First-principles data

Q: What does r²SCAN+rVV10 give for C7H11MnN2O4P (P2_1)?
A: The average electron effective mass is 14.00 mₑ.

Q: What does r2SCAN meta-GGA give for Ba1 Li1 S3 Y1 (Cmcm)?
A: The average electron effective mass is 0.51 mₑ.

Q: What does r²SCAN+rVV10 give for Sb2 Sr2 Zn1 (Ibam)?
A: The average electron effective mass is 0.53 mₑ.

Q: What does r2SCAN meta-GGA give for Fr1 Ga3 (I-4m2)?
A: The average electron effective mass is 0.14 mₑ.